Simulation summary

Compound & Functional & Remark & Result \\
\hline
Mo(CH2CCH2)Cp(CO)2 adsorbed on Mo(321) & rev-vdW-DF2 & - & minimum Mo(ads)-Mo(surf) bond distance 2.83 Å; closest C(ads)–Mo(surf) contact 2.14 Å; closest H(ads)–Mo(surf) contact 2.04 Å; closest O(ads)–Mo(surf) contact 2.15 Å; r$_{max}$(Mo–C), adsorbate-internal bonds 2.38 Å; max. C-C bond length (adsorbate) 1.50 Å \\
MoO2(HCl)(NH)Cl adsorbed on Mo/N-terminated β-Mo2N(001) & rev-vdW-DF2 & some starts fell apart, so it may be short-lived & minimum Mo(ads)-Mo(surf) bond distance 2.72 Å; closest Cl(ads)–Mo(surf) contact 2.45 Å; closest N(ads)–Mo(surf) contact 1.96 Å; closest O(ads)–Mo(surf) contact 1.90 Å; r$_{max}$(Mo–Cl), adsorbate-internal bonds 2.81 Å; d_Cl–H of the adsorbed species 1.31 Å \\